Task: estimate the OFR2 result for Nb11Ta (Cmmm).
Answer: density of states within about 0.4 eV of the Fermi level 1.440 states/eV per atom

Task: estimate the HSEsol+SOC result for Sc4Ag2AuAl (R-3m).
Answer: volume 19.3 Å³ per atom